According to PET-OMAD-S (machine-learned potential), a (100) slab of orthorhombic BeHgZnS3 (space group Imm2) (slab thickness = 5.6 Å) has a surface formation energy of 0.48 J/m².

At the TM level, a (010) slab of orthorhombic Co4Ni (space group Immm) (slab thickness = 3.5 Å) (remark: doubtful: it includes the strain energy of another functional's geometry) shows a surface formation energy of 2.99 J/m².

According to r2SCAN meta-GGA, a (10-10) slab of trigonal Pd2Te3 (space group P-3m1) (slab thickness = 10.6 Å) has a surface formation energy of 0.37 J/m².

At the GGA-PBEsol level, the (0001) surface of La8Ir3 (space group R-3) (8.1 Å film) shows a surface formation energy of 0.75 J/m².

According to DFT-LDA, the (010) surface of IrNi5Zn6 (space group Cmmm) (18.3 Å film) (remark: doubtful: it includes the strain energy of another functional's geometry) has a surface formation energy of 2.55 J/m².

At the HSE06 hybrid DFT level, a (101) slab of tetragonal Nb8Ru (space group I4/mmm) (slab thickness = 9.2 Å) (remark: doubtful: it includes the strain energy of another functional's geometry) shows a surface formation energy of 2.66 J/m².

According to SevenNet-l3i5 (machine-learned potential), a (0001) slab of rhombohedral NbCo3 (space group R-3m) (slab thickness = 14.4 Å) has a surface formation energy of 1.89 J/m².

According to HSE03, the (110) surface of MgScZr2 (space group P4mm) (11.1 Å film) (remark: doubtful: it includes the strain energy of another functional's geometry) has a surface formation energy of 1.37 J/m².

According to HSE06 hybrid DFT, a (100) slab of tetragonal ZrPd5Ag2 (space group I4/mmm) (slab thickness = 4.0 Å) (remark: doubtful: it includes the strain energy of another functional's geometry) has a surface formation energy of 1.45 J/m².

According to r2SCAN meta-GGA, a (010) slab of monoclinic ordered YSc0.5Ga0.5N2 (space group C2/m) (slab thickness = 6.5 Å) has a surface formation energy of 1.83 J/m².

At the r2SCAN meta-GGA level, a (001) slab of tetragonal ZrTiSn (space group I4/mmm) (slab thickness = 7.8 Å) shows a surface formation energy of 1.36 J/m².

According to HSE06 hybrid DFT, the (110) surface of MgRuIrSn (space group F-43m) (6.7 Å film) (remark: doubtful: it includes the strain energy of another functional's geometry) has a surface formation energy of 1.91 J/m².

At the HSE06 hybrid DFT level, a (11-20) slab of rhombohedral YCo2Zn (space group R3m) (slab thickness = 4.0 Å) (remark: doubtful: it includes the strain energy of another functional's geometry) shows a surface formation energy of 1.49 J/m².

According to DFT-LDA, a (111) slab of cubic Sc2Ir6B (space group Fm-3m) (slab thickness = 9.2 Å) (remark: doubtful: it includes the strain energy of another functional's geometry) has a surface formation energy of 3.03 J/m².

At the r2SCAN meta-GGA level, a (010) slab of monoclinic Y2CuAl3 (space group Cm) (slab thickness = 6.6 Å) shows a surface formation energy of 1.40 J/m².

At the PET-OMat-S+D3(BJ) (machine-learned potential) level, the (110) surface of Gd2OS2 (space group P21/c) (10.6 Å film) shows a surface formation energy of 1.32 J/m².